{"compound": "the reaction CH3CH(CH3)OH* → CH3CH(CH2)OH* + H* on Mo(110) precovered with 10.7 CO per nm²", "system": "1.12 nm² cell", "method": "rev-vdW-DF2", "remark": "this method missed its lab check on clean surfaces' barriers; it binds differently on the clean surface", "difference in gas-referenced transition-state energy between the covered and clean surfaces (covered − clean) [eV]": 1.07}
{"compound": "the reaction H2O2* → 2 OH* on Ir(111) precovered with 9.7 O per nm²", "system": "1.03 nm² cell", "method": "optB88-vdW//rev-vdW-DF2", "remark": "the same calculation in rev-vdW-DF2 missed its lab check on clean surfaces' barriers; a structure isn't fully relaxed; the layer rearranges into a higher form than its reference, and a lower one may exist; the search may have missed a lower arrangement of the layer", "difference in gas-referenced transition-state energy between the covered and clean surfaces (covered − clean) [eV]": 0.39}
{"compound": "reaction Ru(cymene)(tmm)* → Ru(CH2C(CH)CH2)(cymene)* + H* on Ru(0001) precovered with 3.8 NH per nm²", "system": "1.59 nm² cell, cymene: p-cymene, tmm: trimethylenemethane", "method": "rev-vdW-DF2", "remark": "this method missed its lab check on clean surfaces' barriers; the clean surface's value is doubtful", "difference in gas-referenced transition-state energy between the covered and clean surfaces (covered − clean) [eV]": 0.77}
{"compound": "the reaction O2* → 2 O* on Rh(111) precovered with 1.3 hfac per nm²", "system": "1.57 nm² cell, hfac: hexafluoroacetylacetonate", "method": "rev-vdW-DF2", "remark": "this method missed its lab check on clean surfaces' barriers; the clean surface's cell may differ in width", "difference in gas-referenced transition-state energy between the covered and clean surfaces (covered − clean) [eV]": 0.04}